We ran DFT-r2SCAN on Al substitution for Cu at the (112)[11̄0] symmetric tilt GB in CuAl₂ (θ phase) (distance to GB plane 1.5 Å, Cu substituted, Γ = 1/0.83 nm⁻² (antisite atoms)) (remark: not checked against measurements) and found that its segregation energy from a substitutional site in bulk CuAl2 (negative if bound) is 0.07 eV.

We ran DFT-PBEsol on Al substituting for Cu at the metastable form of the coincidence interface of Al-terminated θ-CuAl2(001) with N-terminated WC-type TaN(0001) (one antisite atom per 1.08 nm², matched at 3:15 surface cells, rotated by 15°, TaN strained by 0.1% and -3.7%) (remark: not checked against measurements; an idealized interface, with no sites tried inside the TaN; the clean interface may be only metastable; a lower structure may exist) and found that its segregation energy from a substitutional site in bulk CuAl2 (negative if bound) (most stable site) is -0.96 eV.

We ran RPBE on S substituting for Al at the coincidence interface of Al-terminated θ-CuAl2(001) with Ti(0001) (A = 1.08 nm² per solute, coincidence lattice of 3:15 surface meshes, azimuthal rotation 15°, Ti strained by 0.1% and -3.6%) (remark: not checked against measurements; an idealized interface, with no sites tried inside the Ti; the partner has distorted; a lower, rearranged form isn't counted; the interface was relaxed in a higher electronic state; the solute relaxes over 1 Å off that site) and found that its segregation energy from a substitutional site in bulk CuAl2 (negative if bound) (most stable site) is -1.72 eV.

When Al substituting for Cu at the coincidence interface of Al-terminated θ-CuAl2(001) with two sheets of graphene (3:20 surface-cell matching with a 15° twist, graphene strained in plane by 3.5% and -0.4%, one antisite per 1.08 nm²) is calculated with rev-vdW-DF2 (remark: not checked against measurements; an idealized interface, with no sites tried inside the graphene), the segregation energy from a substitutional site in bulk CuAl2 (negative if bound) (most stable site) is -0.05 eV.

We ran DFT-PBEsol on Cl substituting for Al at the coincidence interface of Al-terminated θ-CuAl2(001) with TiN(001) (one solute atom per 0.72 nm², with TiN strained 0.3% and 0.3% to fit a 1:4 surface-cell match at 0° rotation) (remark: not checked against measurements; an idealized interface, with no sites tried inside the TiN; the solute relaxes over 1 Å off that site) and found that its segregation energy from a substitutional site in bulk CuAl2 (negative if bound) (most stable site) is -0.58 eV.